According to r2SCAN+rVV10, ordered Ge₀.₅Si₀.₅ (space group P3₁12) has a magnetization M of 0.00 μB per atom.
At the r²SCAN level, Ta₇W (space group Im3̄m) shows a magnetization M of 0.00 μB per atom.
At the r2SCAN+rVV10 level, SiNOF₅ (space group P1) shows a magnetization M of 0.00 μB per atom.
At the r2SCAN+U level, Mn2FeO3 (space group I-4m2) shows a magnetization M of 0.00 μB per atom.